First-principles data

amorphous gallium zinc oxide with an atomic Ga:Zn ratio of 2:1, Ga atom (neighbours O at 1.86, 1.87, 1.89 and 2.18 Å; H at 1.72 Å; nearest metal Ga at 2.87 Å; 1.72 Å from the defect) at an O vacancy holding one H (charge -1; as H on metal; the missing O was bonded to 2 Ga and 1 Zn; nearest metals Ga at 1.8 Å, Ga at 1.9 Å, Ga at 3.1 Å, Ga at 3.1 Å and Zn at 3.3 Å)
functional: r²SCAN
remark: not checked against measurements; a learned potential made the glass; metals trap two of the electrons; without the cell's charged background, about 0.2 eV higher per unit of positive charge; with the core hole its sign may differ
initial-state Ga 1s core-level shift (CLS) from the mean Ga binding energy in the defect-free film: 0.67 eV
defect-induced initial-state shift in the Ga 1s binding energy of the same atom: 0.62 eV

amorphous In-Ga-Zn oxide (In:Ga:Zn = 1:3:6), Ga atom (bonded to 4 O; 3.97 Å from the defect) at an O vacancy (charge 0; the missing O was bonded to 2 Ga and 2 Zn; nearest metals Ga at 1.5 Å, Zn at 1.6 Å, Zn at 2.3 Å, Ga at 2.7 Å and Ga at 3.5 Å)
functional: r²SCAN
remark: not checked against measurements; a learned potential made the glass; with the core hole its sign may differ
initial-state Ga 1s core-level shift (CLS) from the mean Ga binding energy in the defect-free film: 0.27 eV
defect-induced initial-state shift in the Ga 1s binding energy of the same atom: -0.08 eV